DFT results

When MoZr6Te2 [P-62m, no. 189] is calculated with r²SCAN, the bulk modulus is 114 GPa. We ran r²SCAN on Mo2AlLiO8 [P-1, no. 2] and found that its bulk modulus is 60.5 GPa. We ran r²SCAN on NASICON-type CaZr4P6O24 and found that its bulk modulus is 92.4 GPa. We ran r²SCAN on Y7La5 [C2/m, no. 12] and found that its bulk modulus is 31.6 GPa. We ran r²SCAN on Fe2ErB2 [I4/mmm, no. 139] and found that its bulk modulus is 162 GPa. We ran r²SCAN on Ca10V6O25 [P-3] and found that its bulk modulus is 40.8 GPa. When Sn3Sc5P [P6_3/mcm, no. 193] is calculated with r²SCAN, the bulk modulus is 71.6 GPa. We ran r²SCAN on ThIr3B2 [P6/mmm] and found that its bulk modulus is 267 GPa. We ran r²SCAN on SnIrLa4 [P2_1/m, no. 11] and found that its bulk modulus is 35.5 GPa. We ran r²SCAN on AuZr4C3 [P6_3/mmc, no. 194] and found that its bulk modulus is 181 GPa. We ran r²SCAN on ZnAl2SeS3 [P1] and found that its bulk modulus is 49.8 GPa. We ran r2SCAN+rVV10 on MgAs2 [P2_1/c, no. 14] and found that its bulk modulus is 42.4 GPa. We ran r²SCAN on YBa2O3Br [P4/nmm, no. 129] and found that its bulk modulus is 56.5 GPa. When Ga2TeS2 [Cc] is calculated with r2SCAN+rVV10, the bulk modulus is 31.2 GPa. We ran r²SCAN on Tl8HfMo6O24 [C2/m] and found that its bulk modulus is 21.8 GPa. When P2SeO7 [Pa-3, no. 205] is calculated with r²SCAN, the bulk modulus is 74.6 GPa.